| compound | space group | system | theory | a [Å] | unit-cell parameter b [Å] | cell length c [Å] | crystal density [g cm⁻³] | average nearest-neighbor distance ⟨d_NN⟩ [Å] | shortest C–neighbor distance in the first coordination shell [Å] |
|---|---|---|---|---|---|---|---|---|---|
| C8H12S4 | P-1 | at 3 GPa | HSE06+D3 | 6.243 | 6.136 | 6.810 | 1.732 | 1.246 | 1.087 |